Simulation summary

Formula; Space group; Theory; Result; experimental value
Mg₄Cu₂Zn₃; C2/m; r2SCAN meta-GGA; "ε″ (interband, 3 eV) 9.3; ε″ (interband, 5 eV) 2.4"; -
KW₆O₁₄(PO₄)₂; Pm; r2SCAN+U; electronic DOS at the Fermi energy 0.044 per eV per atom; -
Ru2Pt; P-3m1; r2SCAN meta-GGA; "L* value 91; a* coordinate in CIELAB color space 1; CIELAB b* 3; chroma C* 3"; -
BaLa₂Pt₉; R3̄m; r2SCAN meta-GGA; "nearest-neighbour Pt–Pt distance 2.72 angstrom; d_NN(La–Pt) 3.12 angstrom; d_NN(Ba–Pt) 3.20 angstrom"; -
BaPd2In; R-3m; r2SCAN meta-GGA; "average Bader charge of Ba 1.27 e; average Bader charge of Pd -0.77 e; average Bader charge of In 0.27 e"; -
Na2AgInBr6; R3; r2SCAN+rVV10; occupied Br 4p band centre relative to the VBM -1.88 eV; -
1T-ZrS₂; P3̄m1; r2SCAN+rVV10; "average Bader charge of Zr 2.19 e; average Bader charge of S -1.10 e"; -
Zr₄GaSn; P4/mcc; r2SCAN meta-GGA; "5s-projected electron count per Sn site in the occupied bands 1.3; normalized first moment of the occupied Sn 5s projected density of states about E_F -7.91 eV; 5p-projected electron count per Sn site in the occupied bands 3.0; normalized first moment of the occupied Sn 5p projected density of states about E_F -2.78 eV"; -
CsRb2CrO4; I-42m; r2SCAN+U; "d_NN(Cr–O) 1.71 angstrom; d_NN(Rb–O) 2.73 angstrom; d_NN(Cs–O) 3.24 angstrom"; -
CeBiBr₆; C2/m; r2SCAN+rVV10; "d_NN(Bi–Br) 2.85 angstrom; d_NN(Ce–Br) 2.89 angstrom"; -
BaRhGa; P213; r2SCAN meta-GGA; "volume-normalised absorption cross-section of a small spherical particle in water over 400–700 nm 22 μm²/μm³; volume-normalised absorption cross-section of a small spherical particle in water over 700–1350 nm 6.6 μm²/μm³"; -
Sr₂Re₆S₁₁; R3̄c; r2SCAN meta-GGA; electron effective mass m* 4.90 mₑ; -
Y₄AuAl₁₂; Im3̄m; r2SCAN meta-GGA; Fermi-level density of states g(E_F) in the presence of SOC 0.31 per eV per atom; -
Tl5Te3; I4/mcm; HSE06 hybrid DFT; theoretical energy gap 0.0 eV; band gap 0 eV (body-centered tetragonal, a metal, no gap)
Ir(SH)S; P2₁/m; r2SCAN+rVV10; "theoretical minimum vertical gap between the valence and conduction bands 1.58 eV; theoretical E_g (with SOC) 1.46 eV"; -
LiTi₂Cl₆; C2/m; r2SCAN + SOC; "μ_orb of Ti (spins ∥ b) -0.017 μB; Ti orbital moment for magnetization along [−0.32 0 1] -0.022 μB"; -